* Ti(C4H3O6)(OH)3(H2O)²⁻ (aq), distorted octahedral, singlet, ligand bound by 1 alcohol O and 1 carboxyl O, protonated at alcohol O; ligand, in any protonation state: L-tartrate: B3LYP-D4/C-PCM with no outer waters O–H distance for the bond involving the most positive hydrogen atom 0.969 Å, zero-point energy 377.7 kJ/mol, CN(Ti) 6
* aqueous [PtCl2(H2O)2], square planar, singlet: B3LYP-D4/C-PCM with no outer waters O–H distance for the bond involving the most positive hydrogen atom 0.975 Å, zero-point energy 139.2 kJ/mol, CN(Pt) 4
* aqueous [Al(HO2)(H2O)5]²⁺, octahedral, singlet, ligand bound by 1 O, protonated at O; ligand, in any protonation state: peroxide: B3LYP-D4/C-PCM with no outer waters O–H distance for the bond involving the most positive hydrogen atom 0.973 Å, zero-point energy 380.3 kJ/mol, CN(Al) 6
* [Ta(C6H4O2)(OH)3(H2O)] dissolved in water, distorted octahedral, singlet, ligand bound by 2 phenolic O; ligand, in any protonation state: catecholate: B3LYP-D4/C-PCM with no outer waters O–H distance for the bond involving the most positive hydrogen atom 0.972 Å, zero-point energy 392.5 kJ/mol, CN(Ta) 6
* [Cr(NH3)2(OH)(H2O)3]²⁺(aq), quartet state, octahedral geometry: B3LYP-D4/C-PCM with no outer waters O–H distance for the bond involving the most positive hydrogen atom 0.972 Å, zero-point energy 436.2 kJ/mol, CN(Cr) 6
* [Nb(C6H6O7)(OH)3] dissolved in water, distorted octahedral, singlet, ligand bound by 1 alcohol O and 2 carboxyl O, protonated at carboxyl O ×2; ligand, in any protonation state: citrate: B3LYP-D4/C-PCM with no outer waters O–H distance for the bond involving the most positive hydrogen atom 0.979 Å, zero-point energy 442.2 kJ/mol, CN(Nb) 6
* aqueous [Ga(HO2)(OH)(H2O)4]⁺, octahedral, singlet, ligand bound by 1 O, protonated at O; ligand, in any protonation state: peroxide: B3LYP-D4/C-PCM with no outer waters O–H distance for the bond involving the most positive hydrogen atom 0.973 Å, zero-point energy 339.7 kJ/mol, CN(Ga) 6